formula	system	theory	remark	result
amorphous Al₂O₃ with 7.2 OH per 100 Å² of surface	reaction O-H* + SiMe2(nBu)(NMe2) → O-SiMe2(nBu)* + HNMe2 (SiMe2(nBu)(NMe2) = butyl(dimethylamino)dimethylsilane), simulation cell cross-section 2.22 nm²	HSE06-D3(BJ)//r²SCAN+rVV10	r2SCAN+rVV10 missed its lab check on barriers; a lower path may exist; one patch of a glass that a learned potential made; the slab has a lower form	activation barrier (from the adsorbed state) 1.01 eV; transition-state energy (relative to the separated reactants) -0.46 eV
alpha-cristobalite SiO₂ (101) surface, single silanol coverage 4.9 /nm²	reaction O-H* + SiMe2(NMe2)2 → O-SiMe(NMe2)2* + CH4 (first ligand exchange), periodic surface cell, 1.63 nm²	ωB97M-V//r²SCAN+rVV10 with a CCSD(T) cluster correction	r2SCAN+rVV10 missed its lab check on barriers	activation barrier (from the adsorbed state) 2.14 eV; transition-state energy (relative to the separated reactants) 1.18 eV; reverse barrier (from the adsorbed products) 3.40 eV; overall barrier (largest rise from any state to a later one, desorption included) 2.14 eV
Si(110):H with one Si–H bond per top-layer atom	reaction Si-H* + B2H6 → Si-B2H5* + H2, simulation cell cross-section 1.25 nm²	optB88-vdW//r²SCAN+rVV10	r2SCAN+rVV10 missed its lab check on barriers; a lower path may exist	activation barrier (from the adsorbed state) 1.82 eV; transition-state energy (relative to the separated reactants) 1.55 eV
clean (001) surface of GaAs in the c(4×4)β structure	reaction PH3(g) → PH2* + H* (dissociative adsorption) at the two atoms of one dimer (bare As and bare As), the block's central dimer, A_cell = 1.28 nm²	rev-vdW-DF2//r²SCAN+rVV10	r2SCAN+rVV10 missed its lab check on barriers	activation barrier (from the adsorbed state) 1.84 eV; transition-state energy (relative to the separated reactants) 1.59 eV; overall barrier (largest rise from any state to a later one) 1.84 eV
amorphous HfO₂ with 6.7 OH per 100 Å² of surface	reaction O-H* + HfCp(OMe)3 → O-Hf(C5H5)(OMe)2* + MeOH (HfCp(OMe)3 = (cyclopentadienyl)trimethoxohafnium), simulation cell cross-section 1.19 nm²	ωB97M-V//r²SCAN+rVV10	r2SCAN+rVV10 missed its lab check on barriers; one patch of a glass that a learned potential made	activation barrier (from the adsorbed state) 0.97 eV; transition-state energy (relative to the separated reactants) -2.05 eV
bare Ru(0001)	reaction MoCl5 → MoCl5* (between the inhibitors) at a full inhibitor layer of butanal (bound by butanal → C4H7O* + ½ H2; 3.8 per nm²), 1.57 nm² cell	rev-vdW-DF2//r²SCAN+rVV10	not checked against measurements; the adsorbed precursor is ionized, so this holds only at about one per cell; the top may be a constrained point on the way into the layer	activation barrier (from the adsorbed state) 0.17 eV
pristine TiN(100)	reaction [C4H9N]H* + Ru(EtCp)2 → [C4H9N]Ru(EtCp)* + EtCpH (Ru(EtCp)2 = bis(ethylcyclopentadienyl)ruthenium) at a full inhibitor layer of butylamine (bound by BuNH2 → C4H10N* + ½ H2; 5.6 per nm²), simulation cell cross-section 1.78 nm²	optB88-vdW//r²SCAN+rVV10	not checked against measurements; a structure isn't fully relaxed; from a constrained structure, not a true saddle; its electronic state is in doubt	activation barrier (from the adsorbed state) 7.52 eV
Ge(111), with one H on each top Ge atom	etch step (*Ge)SiHF2 + HF(g) → *GeH + SiHF3(g) (HF breaking the last Si-Ge back bond), 1.25 nm² cell	rev-vdW-DF2//r²SCAN+rVV10	r2SCAN+rVV10 missed its lab check on barriers	activation barrier (from the adsorbed state) 1.26 eV; transition-state energy (relative to the separated reactants) 1.03 eV; reverse barrier (from the adsorbed products) 2.31 eV
bare Cu(111)	reaction Et* → CH2=CH2* + H* (ligand's decomposition on a metal; following C2H6 → Et* + H), 0.88 nm² cell	rev-vdW-DF2//r²SCAN+rVV10	-	activation barrier 0.75 eV; reverse barrier 0.43 eV
bare Pt(111)	etch step CH3F(g) → CH3 (on 1 Pt) + F (on 1 Pt) (CH3F breaking its C-F bond), 1.07 nm² cell	r²SCAN+rVV10	not checked against measurements; its electronic state is in doubt	activation barrier (from the adsorbed state) 1.80 eV; transition-state energy (relative to the separated reactants) 1.49 eV; reverse barrier 1.93 eV; overall barrier (largest rise from any state to a later one) 1.80 eV
amorphous WO₃ surface bearing 4.1 OH groups per square nanometer, a model of the native oxide on W metal	reaction Ru(PhEt)(Et-chd) → Ru(PhEt)* + Et-chd (Ru(PhEt)(Et-chd) = (1-ethyl-1,4-cyclohexadiene)(ethylbenzene)ruthenium), simulation cell cross-section 1.46 nm²	optB88-vdW//r²SCAN+rVV10	r2SCAN+rVV10 missed its lab check on barriers; a lower path may exist; an electron probably moves on adsorption; crowded by its periodic images; from a constrained structure, not a true saddle; may be too low, as electrons probably enter the slab's coarsely sampled conduction band; one patch of a glass that a learned potential made; the adsorbed molecule is an ion	activation barrier (from the adsorbed state) 1.01 eV
(0001)-oriented 4H-SiC in which every outermost silicon atom carries one hydrogen atom	etch step (*C)3SiH + H2O(g) → (*C)3Si(OH) + H2(g) (H2O replacing H), supercell cross-section 0.98 nm²	rev-vdW-DF2//r²SCAN+rVV10	r2SCAN+rVV10 missed its lab check on barriers; on the hexagonally stacked one of this polytype's two terraces	activation barrier (from the adsorbed state) 1.60 eV; transition-state energy (relative to the separated reactants) 1.50 eV; reverse barrier (from the adsorbed products) 2.43 eV
otherwise hydrogen-terminated silicon (001)-(2×1) with one arsenic atom in the nearest equivalent top site not bonded to the reaction site	reaction SiHCl3(g) → SiHCl2* + Cl* (dissociative adsorption) at the two atoms of one dimer (bare Si and bare Si), H-free As, 2.36 nm² cell	r²SCAN+rVV10	this method missed its lab check on barriers	activation barrier (from the adsorbed state) 0.19 eV; transition-state energy (relative to the separated reactants) -0.19 eV; reverse barrier 2.24 eV; overall barrier (largest rise from any state to a later one) 0.19 eV
hydroxylated bixbyite In₂O₃(111) with 3.4×10¹⁴ cm⁻² bridging OH groups	reaction O-H* + O-Sn(NMe2)3* → (O)2Sn(NMe2)2* + HNMe2 (later ligand exchange; following O-H* + Sn(NMe2)4 → O-Sn(NMe2)3* + HNMe2; the grafted Sn is bonded to one O of the surface), periodic surface cell, 1.78 nm²	rev-vdW-DF2//r²SCAN+rVV10	r2SCAN+rVV10 missed its lab check on barriers; a higher saddle may lie on the way; the saddle covers only a later part of the step	activation barrier 0.81 eV; reverse barrier (from the adsorbed products) -0.01 eV
RuAl(110) with 1.0 fluorine atoms per square nanometre on the terrace	etch step *AlF + *F → AlF2(g) (the Al is an adatom, and takes F from the terrace), 1.00 nm^2 surface supercell	RPBE//r²SCAN+rVV10	not checked against measurements; its electronic state is in doubt; r2SCAN+rVV10's magnetism here may be an artefact	activation barrier -0.04 eV; reverse barrier (from the adsorbed products) 0.48 eV
hydrogen-terminated AlN(0001) surface	reaction AlCl3(g) + H* → AlCl2* + HCl(g) (exchange with a surface group; the molecule's Cl atom bonds to the surface group's H atom, and the rest of the molecule stays on the surface) at a surface Al atom, 0.75 ML H coverage, 1.00 nm² surface cell	r²SCAN+rVV10	not checked against measurements; a higher saddle may lie on the way; a lower path may exist; the barrier may be largely the molecule's release from another site	activation barrier (from the adsorbed state) 2.93 eV; transition-state energy (relative to the separated reactants) -0.17 eV; reverse barrier (from the adsorbed products) 0.56 eV
(0001)-oriented β-Si₃N₄ covered by OH and NH species at respective areal densities of 6.0 and 6.0 per nm²	etch step (*N)2(*NH)SiF + HF(g) + NH3(g) → (*N)(*NH)SiF2 + *NH + NH3(g) (HF breaking the Si-N back bond (to *N), with NH3 as the proton's relay), supercell cross-section 1.50 nm²	HSE06-D3(BJ)//r²SCAN+rVV10	r2SCAN+rVV10 missed its lab check on barriers; the surface is metastable, as it has a lower form	activation barrier (from the adsorbed state) 1.15 eV; transition-state energy (relative to the separated reactants) -0.14 eV; reverse barrier (from the adsorbed products) 0.21 eV
bare Mo(110)	reaction SiH2* → SiH* + H* (further dissociation; following SiH4 → SiH3* + H* and then SiH3* → SiH2* + H*; the grafted Si is bonded to four Mo of the surface), 1.12 nm² cell	RPBE//r²SCAN+rVV10	not checked against measurements	activation barrier 0.03 eV; reverse barrier 0.16 eV
amorphous Si2N2O	reaction Si-N + NH3 → Si-NH2 + H-N of one molecule with one Si-N bond, at one 1.75 Å bond picked as typical, with the attacked Si bonded to 4 N, and the leaving N to 3 Si at angles of 90° and 151° to the bond	rev-vdW-DF2 on r²SCAN+rVV10 geometries	barely checked against measurements; a learned potential made the glass; other bonds change too; probably about 0.2 eV too low, to judge by coupled cluster on molecules; the highest of 2 saddles; includes the molecule's move from another atom, where it may react more easily; leaves out any barrier to the bond's final parting	activation barrier (from the molecule's lowest state beside the bond) 2.30 eV
otherwise H-covered Si(001) with a (2×1) reconstruction	reaction AsH3(g) → AsH2* + H* (dissociative adsorption; AsH2 goes to the Si atom and H to the Ge atom) at the two atoms of one dimer (bare Si and bare Ge), periodic surface cell, 2.36 nm²	RPBE//r²SCAN+rVV10	r2SCAN+rVV10 missed its lab check on barriers	activation barrier (from the adsorbed state) 0.58 eV; transition-state energy (relative to the separated reactants) 0.22 eV; reverse barrier 1.79 eV
(0001)-oriented hexagonal La₂O₃ with a hydroxyl-terminated surface carrying 10.0 OH sites per nm²	reaction aniline → NHPh* + H* (by N-H scission), simulation cell cross-section 1.20 nm²	r²SCAN+rVV10	this method missed its lab check on barriers; includes a rearrangement of the surface; the slab has a lower form; the surface has many forms, and lower ones may exist	activation barrier (from the adsorbed state) 0.36 eV
wurtzite-structure (B4) CoO(0001) with 5.7 bridging OH per nm², standing in for the native oxide of cobalt	reaction Ru(EtCp)2 → Ru(EtCp)* + EtCp* (Ru(EtCp)2 = bis(ethylcyclopentadienyl)ruthenium), simulation cell cross-section 1.40 nm²	optB88-vdW//r²SCAN+rVV10	r2SCAN+rVV10 missed its lab check on barriers; a lower path may exist; the saddle covers only part of the step; this method nearly closes the oxide's gap	activation barrier (from the adsorbed state) 2.11 eV; transition-state energy (relative to the separated reactants) 1.00 eV
clean Si(001)-(2×1) capped with a single atomic layer of Ge	reaction Sb (adatom) + Ge (top layer) → Sb (top layer) + Ge (adatom) (an adatom's exchange into the top layer), periodic surface cell, 2.36 nm²	r²SCAN+rVV10	not checked against measurements	activation barrier 0.94 eV; reverse barrier 0.98 eV
bare W(110) slab	reaction Ru(dmbd)(CO)3 → C9H9O3Ru* + H* (by C-H scission; Ru(dmbd)(CO)3 = tricarbonyl(2,3-dimethylbutadiene)ruthenium), simulation cell cross-section 1.13 nm²	rev-vdW-DF2//r²SCAN+rVV10	r2SCAN+rVV10 missed its lab check on barriers	activation barrier (from the adsorbed state) 0.91 eV; transition-state energy (relative to the separated reactants) -4.12 eV
amorphous-state AlF₃	ligand transfer F* + Al(CH3)3 → CH3* + AlF(CH3)2, which hands CH3 to a top Al atom (originally bonded to 5 F), 1.39 nm^2 surface supercell	r²SCAN+rVV10	this method missed its lab check on barriers; a higher saddle may lie on the way; one site of one small amorphous model	activation barrier (from the adsorbed state) 0.16 eV; transition-state energy (relative to the separated reactants) -0.72 eV; reverse barrier (from the adsorbed products) 0.79 eV; overall barrier (largest rise from any state to a later one, desorption included) 1.30 eV
BPSG with an atomic ratio B:P:Si = 3:2:14 (modeled as Si₂₈B₆P₄O₇₅)	reaction P-O + NH3 → P-NH2 + H-O of one molecule with one P-O bond, avg. over 3 typical bond sites	r²SCAN+rVV10	barely checked against measurements; the glass is a bond-switching model; probably about 0.2 eV too low, to judge by coupled cluster on molecules; at some sites a higher saddle may lie on the way; at some sites the H passes by way of another atom; at some sites it includes the molecule's move from another atom, where it may react more easily	activation barrier (from the molecule's lowest state beside the bond) 2.06 eV
amorphous TiO2	reaction Ti-O + H2O → Ti-OH + H-O of one molecule with one Ti-O bond, at one 2.02 Å bond picked as typical, with the attacked Ti bonded to 6 O, and the leaving O to 3 Ti at angles of 101° and 138° to the bond	PBE0-D3(BJ) on r²SCAN+rVV10 geometries	barely checked against measurements; a learned potential made the glass; other bonds change too; probably about 0.2 eV too low, to judge by coupled cluster on molecules; the search is unsure in glasses with a metal; includes the molecule's move from another atom, where it may react more easily; the attacked bond doesn't fully break; a higher saddle may lie on the way	activation barrier (from the molecule's lowest state beside the bond) 0.40 eV
SnF₄(001)	ligand transfer F* + TiCl4 → Cl* + TiFCl3, which hands Cl to a top Sn atom (originally bonded to 6 F), 1.65 nm^2 surface supercell	rev-vdW-DF2//r²SCAN+rVV10	r2SCAN+rVV10 missed its lab check on barriers	activation barrier (from the adsorbed state) 0.27 eV; transition-state energy (relative to the separated reactants) 0.02 eV; reverse barrier (from the adsorbed products) 0.93 eV; overall barrier (largest rise from any state to a later one, desorption included) 0.36 eV